DFT results

- Ba2OTe (P4/nmm): r2SCAN+rVV10 rms vibrational amplitude of barium in the c direction at 298 K 0.111 Å, r.m.s. amplitude of thermal vibration of Ba transverse to the c-axis at T = 298 K 0.114 Å, rms vibrational amplitude of oxygen in the c direction at 298 K 0.105 Å, r.m.s. amplitude of thermal vibration of O transverse to the c-axis at T = 298 K 0.116 Å, rms vibrational amplitude of tellurium in the c direction at 298 K 0.118 Å, r.m.s. amplitude of thermal vibration of Te transverse to the c-axis at T = 298 K 0.117 Å
- Ni(VO)2(PO4)2 (P21/c): r2SCAN+U root mean square displacement (RMSD) of Ni along the crystallographic a axis at 298 K 0.071 Å, rms displacement of Ni along the b axis at 298 K 0.066 Å, rms vibrational amplitude of nickel in the c direction at 298 K 0.074 Å, root mean square displacement (RMSD) of V along the crystallographic a axis at 298 K 0.060 Å, rms displacement of V along the b axis at 298 K 0.063 Å, rms vibrational amplitude of vanadium in the c direction at 298 K 0.067 Å
- PrY₃S₆ (P2₁/m): r2SCAN root mean square displacement (RMSD) of Pr along the crystallographic a axis at 298 K 0.083 Å, rms displacement of Pr along the b axis at 298 K 0.077 Å, rms vibrational amplitude of praseodymium in the c direction at 298 K 0.085 Å, root mean square displacement (RMSD) of Y along the crystallographic a axis at 298 K 0.090 Å, rms displacement of Y along the b axis at 298 K 0.083 Å, rms vibrational amplitude of yttrium in the c direction at 298 K 0.085 Å
- yuanjiangite (AuSn): r2SCAN rms vibrational amplitude of gold in the c direction at 298 K 0.089 Å, r.m.s. amplitude of thermal vibration of Au transverse to the c-axis at T = 298 K 0.136 Å, rms vibrational amplitude of tin in the c direction at 298 K 0.122 Å, r.m.s. amplitude of thermal vibration of Sn transverse to the c-axis at T = 298 K 0.111 Å
- YCu₂InO₄ (P3̄m1): r2SCAN rms vibrational amplitude of oxygen in the c direction at 298 K 0.075 Å, r.m.s. amplitude of thermal vibration of O transverse to the c-axis at T = 298 K 0.088 Å
- CuMgScSe3 (Cmcm): r2SCAN root mean square displacement (RMSD) of Sc along the crystallographic a axis at 298 K 0.099 Å, rms displacement of Sc along the b axis at 298 K 0.107 Å, rms vibrational amplitude of scandium in the c direction at 298 K 0.113 Å, root mean square displacement (RMSD) of Se along the crystallographic a axis at 298 K 0.108 Å, rms displacement of Se along the b axis at 298 K 0.096 Å, rms vibrational amplitude of selenium in the c direction at 298 K 0.103 Å
- LaNbO₄ (P2/c): r2SCAN root mean square displacement (RMSD) of La along the crystallographic a axis at 298 K 0.067 Å, rms displacement of La along the b axis at 298 K 0.068 Å, rms vibrational amplitude of lanthanum in the c direction at 298 K 0.067 Å, root mean square displacement (RMSD) of Nb along the crystallographic a axis at 298 K 0.063 Å, rms displacement of Nb along the b axis at 298 K 0.068 Å, rms vibrational amplitude of niobium in the c direction at 298 K 0.058 Å
- Ba₃FeRhO₆ (R3̄c): r2SCAN+U rms vibrational amplitude of barium in the c direction at 298 K 0.083 Å, r.m.s. amplitude of thermal vibration of Ba transverse to the c-axis at T = 298 K 0.077 Å, rms vibrational amplitude of iron in the c direction at 298 K 0.070 Å, r.m.s. amplitude of thermal vibration of Fe transverse to the c-axis at T = 298 K 0.070 Å, rms vibrational amplitude of rhodium in the c direction at 298 K 0.057 Å, r.m.s. amplitude of thermal vibration of Rh transverse to the c-axis at T = 298 K 0.061 Å
- Ba₂Co(OH)₆ (P2₁/c): r2SCAN+U root mean square displacement (RMSD) of O along the crystallographic a axis at 298 K 0.125 Å, rms displacement of O along the b axis at 298 K 0.124 Å, rms vibrational amplitude of oxygen in the c direction at 298 K 0.118 Å, root mean square displacement (RMSD) of H along the crystallographic a axis at 298 K 0.173 Å, rms displacement of H along the b axis at 298 K 0.183 Å, rms vibrational amplitude of hydrogen in the c direction at 298 K 0.167 Å
- CdZnS2 (Pna21): r2SCAN root mean square displacement (RMSD) of Cd along the crystallographic a axis at 298 K 0.122 Å, rms displacement of Cd along the b axis at 298 K 0.119 Å, rms vibrational amplitude of cadmium in the c direction at 298 K 0.123 Å, root mean square displacement (RMSD) of Zn along the crystallographic a axis at 298 K 0.111 Å, rms displacement of Zn along the b axis at 298 K 0.110 Å, rms vibrational amplitude of zinc in the c direction at 298 K 0.112 Å
- GaAlO₃ (Pna2₁): r2SCAN root mean square displacement (RMSD) of O along the crystallographic a axis at 298 K 0.067 Å, rms displacement of O along the b axis at 298 K 0.069 Å, rms vibrational amplitude of oxygen in the c direction at 298 K 0.071 Å
- Cu2InAlTe4 (I-4): r2SCAN+rVV10 rms vibrational amplitude of copper in the c direction at 298 K 0.128 Å, r.m.s. amplitude of thermal vibration of Cu transverse to the c-axis at T = 298 K 0.132 Å, rms vibrational amplitude of indium in the c direction at 298 K 0.116 Å, r.m.s. amplitude of thermal vibration of In transverse to the c-axis at T = 298 K 0.116 Å, rms vibrational amplitude of aluminum in the c direction at 298 K 0.109 Å, r.m.s. amplitude of thermal vibration of Al transverse to the c-axis at T = 298 K 0.110 Å